compound & space group & measured & theory & ΔE$_{f}$ [eV/atom] \\
\hline
K$_{2}$PdBr$_{4}$ & P4/mmm & formation enthalpy -908.8 kJ/mol & r²SCAN & -1.35 \\
MnFeN2 & P-4m2 & - & r²SCAN & -0.32 \\
Rb$_{2}$SrGe$_{4}$ & R3m & - & HSE & -0.27 \\
wolframite-type MnReO$_{4}$ & - & - & r²SCAN & -1.83 \\